Simulation summary

r²SCAN+rVV10 gives an MFM capacitor at V = 0 (film: Pca21 HfO2 (111), both electrodes: Ru (0001)) (6 cation planes thick, hcp Ru strained to fit the film, abrupt single-domain model, polarization counted from cubic fluorite, polarized from bottom to top, with one O vacancy just under cation plane 6 from the bottom (by its place in the cubic fluorite), on a site that is threefold in the bulk, one per 45 Å², neutral cell, planes counted from the interface that the polarization points away from) (remark: not checked against measurements) a mean QTAIM charge of the cations in cation plane 1 of 2.56 e, a mean QTAIM charge of the cations in cation plane 2 of 2.66 e, a mean QTAIM charge of the cations in cation plane 3 of 2.66 e, a mean QTAIM charge of the cations in cation plane 4 of 2.66 e, a mean QTAIM charge of the cations in cation plane 5 of 2.64 e and a mean QTAIM charge of the cations in cation plane 6 of 2.40 e. r²SCAN+rVV10 gives a shorted capacitor of polar (Pca21) Hf0.5Zr0.5O2 (111) between Rh(111) electrodes (6 cation planes thick, ordered alloy, fcc Rh strained to fit the film, abrupt single-domain model, polarization counted from cubic fluorite, with 1/2 N added for each outermost cation at its top interface, polarized away from the top interface, planes counted from the interface that the polarization points away from) (remark: not checked against measurements) a mean QTAIM charge of the cations in cation plane 1 of 2.64 e, a mean QTAIM charge of the cations in cation plane 2 of 2.68 e, a mean QTAIM charge of the cations in cation plane 3 of 2.67 e, a mean QTAIM charge of the cations in cation plane 4 of 2.67 e, a mean QTAIM charge of the cations in cation plane 5 of 2.67 e and a mean QTAIM charge of the cations in cation plane 6 of 2.55 e. r²SCAN+rVV10 gives a shorted capacitor of wurtzite Al0.86B0.14N (0001) between Cu(111) electrodes (8 cation planes thick, ordered alloy with zigzag chains of the rarer cation, fcc Cu strained to fit the film, abrupt single-domain model, planes counted from the interface that the polarization points away from) (remark: not checked against measurements; the electrode is strained by up to 6.1%) a mean QTAIM charge of the cations in cation plane 1 of 2.38 e, a mean QTAIM charge of the cations in cation plane 2 of 2.38 e, a mean QTAIM charge of the cations in cation plane 3 of 2.38 e, a mean QTAIM charge of the cations in cation plane 4 of 2.38 e, a mean QTAIM charge of the cations in cation plane 5 of 2.38 e and a mean QTAIM charge of the cations in cation plane 6 of 2.38 e. r²SCAN+rVV10 predicts that a short-circuited metal-insulator-metal stack (metal: W(110), insulator: wurtzite Al0.67Sc0.33N(0001)) (8 cation planes thick, ordered alloy with zigzag chains of the rarer cation, bcc W strained to fit the film, abrupt single-domain model, with 2/3 N added for each outermost cation at its top interface, polarized toward the top interface, planes counted from the interface that the polarization points away from) (remark: not checked against measurements) has a mean QTAIM charge of the cations in cation plane 1 of 2.18 e, a mean QTAIM charge of the cations in cation plane 2 of 2.22 e, a mean QTAIM charge of the cations in cation plane 3 of 2.22 e, a mean QTAIM charge of the cations in cation plane 4 of 2.22 e, a mean QTAIM charge of the cations in cation plane 5 of 2.22 e and a mean QTAIM charge of the cations in cation plane 6 of 2.22 e. r²SCAN+rVV10 predicts that a shorted BaTiO3-based FeCAP (P4mm phase, (001) orientation) with Al(001) electrodes (16 cation planes thick, ending in TiO2 below and BaO above, fcc Al strained to fit the film, started as one domain, polarized away from the top interface, planes counted from the interface that the polarization points away from) (remark: not checked against measurements; an electrode reconstructed) has a mean QTAIM charge of the cations in cation plane 1 of 1.48 e, a mean QTAIM charge of the cations in cation plane 2 of 2.22 e, a mean QTAIM charge of the cations in cation plane 3 of 1.56 e, a mean QTAIM charge of the cations in cation plane 4 of 2.26 e, a mean QTAIM charge of the cations in cation plane 5 of 1.56 e and a mean QTAIM charge of the cations in cation plane 6 of 2.27 e. r²SCAN+rVV10 predicts that an MFM capacitor at V = 0 (film: Pca21 ZrO2 (001), both electrodes: W (110)) (8 cation planes thick, bcc W strained to fit the film, abrupt single-domain model, polarization counted from cubic fluorite, with 1 O added for each outermost cation at its top interface, polarized toward the top interface, planes counted from the interface that the polarization points away from) (remark: not checked against measurements) has a mean QTAIM charge of the cations in cation plane 1 of 2.45 e, a mean QTAIM charge of the cations in cation plane 2 of 2.68 e, a mean QTAIM charge of the cations in cation plane 3 of 2.68 e, a mean QTAIM charge of the cations in cation plane 4 of 2.68 e, a mean QTAIM charge of the cations in cation plane 5 of 2.68 e and a mean QTAIM charge of the cations in cation plane 6 of 2.68 e. r²SCAN+rVV10 predicts that a shorted capacitor of polar (Pca21) Hf0.5Zr0.5O2 (001) between Ti-ended TiN(111) electrodes (8 cation planes thick, ordered alloy, rock-salt TiN strained to fit the film, abrupt single-domain model, polarization counted from cubic fluorite, with Ta in place of all the outermost cations and 1/2 O added for each outermost cation at its top interface, polarized away from the top interface, planes counted from the interface that the polarization points away from) (remark: not checked against measurements; the film became distorted at an interface) has a mean QTAIM charge of the cations in cation plane 1 of 2.17 e, a mean QTAIM charge of the cations in cation plane 2 of 2.67 e, a mean QTAIM charge of the cations in cation plane 3 of 2.67 e, a mean QTAIM charge of the cations in cation plane 4 of 2.67 e, a mean QTAIM charge of the cations in cation plane 5 of 2.67 e and a mean QTAIM charge of the cations in cation plane 6 of 2.64 e. r²SCAN+rVV10 gives an MFM capacitor at V = 0 (film: Pca21 HfO2 (001), both electrodes: W (110)) (8 cation planes thick, bcc W strained to fit the film, abrupt single-domain model, polarization counted from cubic fluorite, with 1/2 O added and 1/2 H added for each outermost cation at its top interface, polarized toward the top interface, planes counted from the interface that the polarization points away from) (remark: not checked against measurements) a mean QTAIM charge of the cations in cation plane 1 of 2.44 e, a mean QTAIM charge of the cations in cation plane 2 of 2.65 e, a mean QTAIM charge of the cations in cation plane 3 of 2.65 e, a mean QTAIM charge of the cations in cation plane 4 of 2.66 e, a mean QTAIM charge of the cations in cation plane 5 of 2.66 e and a mean QTAIM charge of the cations in cation plane 6 of 2.66 e.